Calculated properties

formula & space group & case & functional & remark & result & expt. \\
\hline
K2SiF6 & P-3m1 & - & r2SCAN+U ΔSCF, scaled to measurement & - & energy of the first 4f → 5d absorption band of Eu²⁺ 3.93 eV & - \\
Ga5Ni4Sb & P3m1 & - & r2SCAN meta-GGA & - & bulk elastic modulus 133 GPa & - \\
iron diantimonide & Pnnm & (0 1 0) face & RPBE & - & H adsorption energy (RPBE) 0.04 eV & - \\
Ru2PrB2 & Fddd & - & r2SCAN meta-GGA & 4f moments left out & magnetic moment per atom 0.00 μ_B/atom & - \\
YSF & P63mc & - & r2SCAN+D4 & - & ρ 4.00 g/cm^3; E_hull (compound itself excluded from the hull) 46 meV/atom & YSF (hexagonal β, P63/mmc): density 3.97 g/cm³ (X-ray density) \\
TiN on nitride planes Al·Al·Al·Al·Al·Al·Al·Al·Al·Al·Ga·Ga on GaN at −1% strain, In in channel plane 4 & - & - & PBE & planes in order from the GaN & n_s 22.6 10¹²/cm²; ⟨Φ_B⟩ 1.79 eV; minimum buckling height of the nitride planes 0.59 angstrom; depth of the two-dimensional electron system (2DES) 8.00 angstrom; energy spacing of the quantised sub-bands 1.08 eV & - \\
niobium dioxide bromide & Pbcm & - & r2SCAN+D4 & - & ρ 4.84 g/cm^3; E_hull (compound itself excluded from the hull) -9 meV/atom & - \\
YRbO2 & R-3m & - & HSE06 hybrid DFT & - & calculated minimum direct band gap 5.34 eV & - \\
PbPdY & F-43m & (1 1 0) face & r2SCAN+rVV10 & - & workfunction 3.83 eV & - \\
beta-bismuth orthotantalate & - & - & r2SCAN meta-GGA & - & clamped-ion permittivity ε_∞ computed with the r2SCAN functional 5.57 & - \\
hexagonal LiSrPO4 & P63 & - & r2SCAN+rVV10 & - & V/N 12.8 A^3/atom & - \\
Ga2Ni4Sr & P42/mnm & - & r2SCAN meta-GGA & - & ρ 7.41 g/cm^3; cohesion energy 3.97 eV atom⁻¹; DOS at E_F 0.618 per eV per atom & - \\